Computed values

| formula | system | functional | remark | ΔE_seg for the lowest-energy segregation site, bulk Al3Sc substitutional reference (negative = attractive) [eV] |
|---|---|---|---|---|
| Ag substituting for Al at the Σ5 (210)[001] symmetric tilt grain boundary in L12 Al3Sc | one solute atom per 1.12 nm² | RPBE | not checked against measurements | -0.49 |